According to DFT-HSE06, the Al-H pair (Al_Zr–H_i) in ordered Hf0.5Zr0.5O2 in Pc, no. 7 (net spin moment: 1 μB for charge +1, 0 μB for charge 0) (remark: the same atoms are lower as another defect; from an extrapolated curve; such barriers missed their lab check, and real ones can be far lower) has a ΔE_b for e⁻ capture (Marcus), initial charge state +1 of 2.00 eV. At the HISS level, the Zn-C pair (Zn_Si–C_i) in diamond cubic silicon (overall spin moment 0 μB when the defect charge is 0, 1 μB when it is -1, metastable arrangement when it is 0) (remark: the same atoms are lower as another defect; such values missed their lab check) shows a reorganisation energy λ for q = 0, starting at the q = -1 equilibrium geometry of 0.08 eV, a dimensionless Huang–Rhys coupling constant S for the defect relaxing in charge state 0 from its charge -1 geometry of 2.4, an effective phonon energy at charge 0, 0/-1 configuration coordinate of 32 meV, a reorganisation energy λ for q = -1, starting at the q = 0 equilibrium geometry of 0.08 eV, a dimensionless Huang–Rhys coupling constant S for the defect relaxing in charge state -1 from its charge 0 geometry of 2.5 and an effective phonon energy at charge -1, 0/-1 configuration coordinate of 31 meV. At the HISS level, an O vacancy with added H and F near the interface of Al2O3 on GaN(0001) (0.8 Å deep in a-Al2O3 on Ga-face GaN (0001), interface 1) (remark: one site in one model; a metastable level in HSE06; the same calculation in HSE06 missed its lab check) shows an E_t − E_v (+2/+1), GaN of 3.78 eV and an E_t − E_v (+1/0), GaN of 1.87 eV. According to r2SCAN+rVV10, the band of the O-H stretch of weakly hydrogen-bonded OH bonded to Si (the lower in wavenumber of 2 such; 2 modes per cell) at the reacting site before the step O-H* + Mo(NMe2)4 → O-Mo(NMe2)3* + HNMe2 on α-cristobalite SiO2(101) with 4.9 single silanols per nm² (1.6 nm² cell) (remark: not checked against measurements) has an infrared band strength per cell for out-of-plane polarisation of 36 km/mol. According to r2SCAN with HSE06 band edges, a Ge-for-La substitution in rhombohedral perovskite LAO (remark: such peaks were too low in GaN; this method missed its lab check on levels) has a free-to-bound emission peak (radiative electron capture, initial q = +1) of 1.52 eV. According to BEEF-vdW on rev-vdW-DF2 geometries, an ordered monolayer of the thiol C8H18S (R-SH → RS* + H*, R = octyl, H* on a surface anion) on bare monoclinic ZrO2(001) (2.48 molecules per nm², 2 per cell) (remark: not checked against measurements; the surface may rebuild to a lower form; includes a rearrangement of the surface) has an energy change per molecule on reaction of the gas with the uncoated surface (negative if energy is released) of -1.37 eV. According to RPBE, a V adatom on bare TaC(100) (remark: the same calculation in r2SCAN+rVV10 missed its lab check on metal adatoms) has an E_ad, free-atom reference (negative for exothermic adsorption) of -2.765 eV. According to r2SCAN + T-matrix and Boltzmann transport, the Fe interstitial in wurtzite aluminum nitride in P63mc, no. 186 (1 × 10²⁰ cm⁻³ defects in the +3 charge state, 1 unpaired electron each, excluding scattering by free carriers) (remark: this method missed its lab check on dopants that give free carriers; the defect's scattering is probably a little low; leaves out scattering by the defect's spin or reorientation) has a κ_L (⊥ c, 300 K) of 158 W/m-K and a lattice contribution to the thermal conductivity in the c direction at room temperature of 144 W/m-K. According to r2SCAN+rVV10, one He atom in WO3 with an amorphous structure (at one supercell's bottleneck, with a closest He–O contact of 3.43 Å and its centre 3.44 Å from the nearest atom of the empty host) (remark: a learned potential made the glass; its cells are open ones, with large voids; the top is approximate, as no saddle converged) has a length of the diffusive jump over the energy barrier of 1.0 Å, a largest net host-atom displacement for the hop across the barrier of 0.0 Å, a single-hop migration barrier from the shallower site (coarser settings) of 0.00 eV and a migration energy E_m for that individual jump from its deeper side, computed with coarser settings of 0.00 eV. According to harmonic transition-state theory on r2SCAN+rVV10//rev-vdW-DF2, the reaction Al(CH3CH(CH2)CH3)(acac)* → Al(CH3CH(CH2)CH3)* + acac* on Al-terminated Ni2Al3(10-11) (acac: acetylacetonate) (remark: the same calculation in rev-vdW-DF2 missed its lab check on barriers) has a base-10 logarithm of the forward reaction rate constant in s⁻¹ at 200 °C of -3.0, a base-10 logarithm of the forward reaction rate constant in s⁻¹ at 300 °C of 0.0, a base-10 logarithm of the forward reaction rate constant in s⁻¹ at 400 °C of 2.0 and a common logarithm of the rate constant of the back reaction in s⁻¹ per site, at 300 °C and unit coverages of 1.1. At the harmonic transition-state theory on r2SCAN+rVV10//rev-vdW-DF2 level, the decomposition of CH3CCCCH2* to CH3CC* + CH2C* on AlCl-covered Al/Rh-terminated RhAl(110) at 4.9 AlCl/nm² (supercell area of 1.01 nm²) (remark: the same calculation in rev-vdW-DF2 missed its lab check on clean surfaces' barriers; an adsorbed state may be short-lived) shows a base-10 logarithm of the forward reaction rate constant in s⁻¹ at 200 °C of 0.3, a base-10 logarithm of the forward reaction rate constant in s⁻¹ at 300 °C of 2.8 and a base-10 logarithm of the forward reaction rate constant in s⁻¹ at 400 °C of 4.6. At the harmonic transition-state theory on rev-vdW-DF2 level, the reaction CoCp(CO)2* → Co(CO)2* + (Cp)* on Co/Si-terminated CoSi(100) precovered with 5.1 I per nm² (supercell area of 1.56 nm²) (remark: this method missed its lab check on clean surfaces' barriers; DFT didn't follow the whole path; may be too fast, as any rise to the separated fragments isn't counted) shows a base-10 logarithm of the forward reaction rate constant in s⁻¹ at 200 °C of -1.2, a base-10 logarithm of the forward reaction rate constant in s⁻¹ at 300 °C of 1.3, a base-10 logarithm of the forward reaction rate constant in s⁻¹ at 400 °C of 3.1 and a log10 of the reactive sticking probability at 300 °C, assuming no blocking by the layer of -13.6. According to r2SCAN with HSE06 band edges, Ag on Y's site in YAG (Y3Al5O12) in Ia-3d (remark: less sure for a partly filled d or f shell; the host's gap may be too narrow) has a transition level ε(+1/0) measured from the VBM of 1.03 eV, a transition level ε(+1/0) measured down from the CBM of 5.22 eV, a transition level ε(0/−1) measured from the VBM of 1.87 eV, a transition level ε(0/−1) measured down from the CBM of 4.38 eV, a transition level ε(−1/−2) measured from the VBM of 3.09 eV and a transition level ε(−1/−2) measured down from the CBM of 3.16 eV. At the DD-PBE0 on HSE06 geometries level, the Cl-Mg pair (Cl_O–Mg_Ga) in beta-gallium(III) oxide (charge +1, spin 1/2, on the O site with 3 Ga at a mean 1.91 Å and the Ga site with 6 O at a mean 2.00 Å, about C1 symmetry, nucleus: Mg with 5 O at 1.95 to 2.17 Å and 1 Cl at 2.40 Å, part of the defect, 2.17 Å from the atom with the most spin) (remark: the sign means little, as η is near 1) shows a ²⁵Mg quadrupolar coupling constant C_Q of 8.62 MHz. At the r2SCAN with a full core hole level, an O atom (neighbours Ga at 1.83 Å (which has 4 O), Zn at 1.94 Å (4 O), Zn at 1.98 Å (5 O)) in amorphous Ga-Zn mixed oxide with a molar Ga-to-Zn ratio of 1:5 (undefected host, quenched structure no. 5, broadening width 1 eV, energies corrected to reproduce the experimental peak in ZnO) (remark: not checked against measurements; a learned potential made the glass) shows a peak absorption cross section at the oxygen K edge (1st peak out of 3) of 1.06 Mb, an O K-edge XAS peak cross-section (peak 2 of 3) of 0.44 Mb and a σ_abs at the 3rd of 3 O K-edge peaks of 0.40 Mb. According to rev-vdW-DF2, atomic Br adsorbed on Al-terminated D023-ZrAl3(110) (remark: this method missed its lab check on binding energies) has a harmonic-oscillator adsorption free energy at 10 Pa, 200 °C of -2.64 eV, a harmonic-oscillator adsorption free energy at 10 Pa, 300 °C of -2.44 eV and a harmonic-oscillator adsorption free energy at 10 Pa, 400 °C of -2.23 eV. At the harmonic transition-state theory on RPBE//rev-vdW-DF2 level, the dissociation step cyclo[C(CH2CH3)(SiI2)CHCHCHCH]_ads → CpEt_ads + SiI2_ads on the CoSi2(110) slab with Co and Si in its terminating layer (remark: an adsorbate has partly split) shows a common logarithm of the rate constant of the back reaction in s⁻¹ per site, at 300 °C and unit coverages of 6.5. According to r2SCAN+rVV10//rev-vdW-DF2, bond scission in CH2CHCH* giving C2H2* and CH2* on the Si-terminated (111) facet of NiSi2 bearing 15.6 Si adatoms per nm² (supercell area of 1.15 nm²) (remark: the same calculation in rev-vdW-DF2 missed its lab check on clean surfaces' barriers; the barrier may be too high, as the path starts above the reactants' lowest state; the surface itself rearranges) has a transition-state energy relative to that on the clean surface, both referenced to the gas phase of 0.03 eV. According to PBEsol ΔSCF on r2SCAN geometries, an Al atom (bonded to 5 O at 1.93 to 2.13 Å and 1 C at 1.94 Å; bonded to the added C; 4.0 Å into the amorphous Al2O3 from the electrode's outer plane) at C on O's site (2.1 Å into the amorphous Al2O3 from the electrode's outer plane) in a stack of TaN(001)/amorphous Al2O3/TaN(001) with an excess of 4.8 O atoms nm⁻² (remark: atoms' shifts narrowly missed their lab check; one small model of the interface; the stack has a lower, rebuilt form; the frozen core made Al's shifts 12% off in test molecules) has a defect-induced shift in the Al 2p binding energy of the same atom of -1.03 eV, an initial-state Al 2p binding energy shift relative to the same atom in the defect-free structure of -0.71 eV and a final-state contribution to the Al 2p core-level shift relative to the same atom without the defect of -0.32 eV. According to r2SCAN ΔSCF on r2SCAN+rVV10 geometries, a C atom (in C6H18HfN3; bonded to 3 H and N; C-N 1.45 Å) of the adsorbed product of the step Hf(NMe2)4 → Hf(NMe2)3* + NMe2* on bare Mo(110) (coverage 0.89 per nm²) (remark: not checked against measurements; the product may have lower forms) has an initial-state part of the C 1s shift (relative to C bonded to 3 H and N in gaseous Hf(NMe2)4, a mean over 8 such atoms, after adding the adsorbate-free surface's work function) of 1.32 eV. At the PBEsol on HSE06 geometries level, Mn on Ga's site next to S on N's site in wurtzite GaN in P63mc (charge +1, spin 2, about Cs symmetry, nucleus: Mn with 3 N at 1.90 to 1.97 Å and 1 S at 2.34 Å, part of the defect and with the most spin) (remark: transition-metal guests' couplings missed their lab check; the orbital term is left out, and may be large) shows a ⁵⁵Mn isotropic hyperfine coupling constant of -32.3 MHz and an axial hyperfine constant b(⁵⁵Mn) (A∥ = A_iso + 2b) of 19.1 MHz. According to DD-r2SCAN, the C-Sc pair (C_O–Sc_Hf) in baddeleyite-type hafnia (global-minimum configuration found for each charge state) (remark: the spin is unsure; the supercell may bias an open shell's anisotropy; not checked against measurements) has an algebraically smallest eigenvalue of P_ij, the elastic dipole tensor, in the +1 charge state with E_F at the valence-band edge (positive if the crystal expands) of -4.1 eV, a median eigenvalue of P_ij for q = +1 and E_F = E_v (positive = lattice expansion) of -1.1 eV and a largest principal elastic dipole component, q = +1, Fermi level referenced to and set at the VBM (positive sign for lattice dilation) of 2.5 eV. At the harmonic transition-state theory on r2SCAN+rVV10//rev-vdW-DF2 level, the reaction Ir(C2H4)2(Cp)* → Ir(C2H4)(Cp)* + C2H4* on Ir(111) precovered with 5.0 O per nm² (1.61 nm² cell) (remark: the same calculation in rev-vdW-DF2 missed its lab check on clean surfaces' barriers; any barrier to entering the layer is left out; may be too fast, as any rise to the separated fragments isn't counted) shows a log10 of the reactive sticking probability at 300 °C, assuming no blocking by the layer of -3.3. According to HSE06//r2SCAN+rVV10, the reaction HBr(g) → HBr(surface, split or whole) on initially clean Cu2O(111) with 4.8 adsorbed HBr molecules per nm² (1.24 nm² supercell) (remark: not checked against measurements; a rebuilt layer, which a real surface needn't reach) has a ΔE_r averaged over coverage from 0 to this value of -1.77 eV and an avg. reaction energy, initial coverage 2.4 nm⁻², final coverage as stated of -1.61 eV. At the DFT-r2SCAN level, an O atom (bonded to 2 In and 1 Ga; 2.68 Å from the defect) at interstitial H (charge -1; as H on metal; nearest metals Ga at 1.6 Å, Zn at 1.8 Å, In at 2.5 Å, Zn at 2.7 Å and Ga at 3.1 Å) in amorphous oxide with a metal composition of In:Ga:Zn = 4:1:1 (remark: not checked against measurements; a learned potential made the glass; usually not the lowest form at this charge; includes a lasting rearrangement of the glass; without the cell's charged background, about 0.2 eV higher per unit of positive charge; with the core hole its sign may differ) shows an initial-state oxygen 1s core-electron binding energy minus its mean value in the film without defects of -0.02 eV and an O 1s binding energy shift in the initial-state approximation, relative to the same atom without the defect of 0.25 eV. According to rev-vdW-DF2//r2SCAN+rVV10, the reaction Cd* + F* + HNMe2(g) → Cd(NMe2)* + HF(g) at a top Cd atom (originally bonded to 7 F) on CdF2(111) (1.50 nm² cell) (remark: not checked against measurements; a state may be metastable) has a reaction energy of ligand uptake of 0.87 eV. According to r2SCAN+rVV10, the reaction Si-C + HBr → Si-Br + H-C of one molecule with one Si-C bond in amorphous SiOCN with 11 at.% H (Si40O40N18C10H14 model) (at a representative 1.88 Å Si–C bond, attacked Si coordinated by 2 O, 1 N and 1 C, leaving C by 2 H and 2 Si at 106°, 106° and 129° to the bond) (remark: not checked against measurements; the glass is a bond-switching model) has a relative energy ΔE of the reactant complex (free gas + empty glass = 0) of -0.55 eV. According to DFT-r2SCAN, an SnS-type monolayer of SnGeTe2 (Ge and Te above, Sn and Te below) (polar distortion along the in-plane diagonal, lattice fully optimized) (remark: not checked against measurements) has a total energy with respect to the polar structure of 33.16 meV per 4-atom cell. According to DD-PBE0 on HSE06 geometries, the Zr-H pair (Zr_Al–H_i) in sapphire (aluminum oxide) (charge -1, spin 1/2, about C1 symmetry, nucleus: H with 1 Al at 1.68 Å and 1 Zr at 1.77 Å, part of the defect, 1.77 Å from the atom with the most spin) has a ¹H isotropic hyperfine coupling constant of -22.4 MHz, a ¹H dipolar hyperfine coupling T (A∥ = a_iso + 2T) of 7.29 MHz and a net spin within the atom's Voronoi cell of 0.053 electrons. According to DFT-HSE06, Si on Ga's site next to a vacancy of Ga in zinc-blende GaP in F-43m (charge 0, spin 1, about Cs symmetry, nucleus: P with 4 Ga at 2.36 to 2.38 Å, 3.84 Å from the atom with the most spin, mean of 2 alike) (remark: the isotropic part lacks core polarization) has an isotropic component of the phosphorus-31 hyperfine tensor of 17.9 MHz and an anisotropic part of the ³¹P hyperfine tensor, (A∥ − a_iso)/2 of 8.85 MHz. At the LAK on r2SCAN geometries level, an In atom (with a share of the trapped electrons; neighbours O at 2.06, 2.15, 2.33 and 2.64 Å; nearest metal Zn at 2.53 Å; 3.44 Å from the defect) at interstitial H (charge -1; as a hydroxyl; nearest metals Zn at 2.3 Å, Zn at 2.4 Å, Ga at 2.6 Å, Zn at 2.8 Å and Ga at 3.1 Å) in amorphous oxide with a metal composition of In:Ga:Zn = 1:2:1 (remark: such values missed their lab check, which had only other elements; a learned potential made the glass; metals trap two of the electrons, and in HSE06 such forms are almost never as stable as charge +1; the sign means little, as η is near 1) shows a ¹¹⁵In quadrupolar coupling constant C_Q of -394 MHz and an electric field gradient asymmetry parameter of 0.91. At the DD-PBE0 on HSE06 geometries level, a defect pair of a vanadium-for-Si substitution and interstitial C in 4H-silicon carbide (4H polytype, charge +1, spin 1, on the quasi-cubic site of Si, about C3v symmetry, nucleus: C with 1 C at 1.32 Å and 1 V at 1.75 Å, part of the defect, 1.75 Å from the atom with the most spin) (remark: the ground state is unsure) shows a ¹³C isotropic hyperfine parameter a_iso of -0.20 MHz, a dipolar part of the ¹³C hyperfine interaction, (A∥ − A_iso)/2 of -7.55 MHz and a net spin within the atom's Voronoi cell of 0.392 electrons.